Crystal  System  Functional  Remark  Precursor-state adsorption energy before reaction (negative = bound) [eV]  Energy of reaction between isolated reactants and isolated products [eV]  Reaction energy from separated reactants to separated products, best site found [eV]  Energy of reaction from isolated reactants to adsorbed products, before any product desorbs [eV]  Energy needed to release the adsorbed product into the gas phase [eV]
α-cristobalite SiO2(101) with 4.9 single silanols per nm²  reaction O-WCl3(OH)* + H2O → O-WCl2(OH)2* + HCl (co-reactant's ligand exchange; following O-H* + WCl5 → O-WCl4* + HCl and then O-WCl4* + H2O → O-WCl3(OH)* + HCl; the grafted W is bonded to one O and one OH of the surface), 1.63 nm² cell  ωB97M-V//r2SCAN+rVV10  not checked against measurements  -1.17  0.24  0.14  -0.15  0.39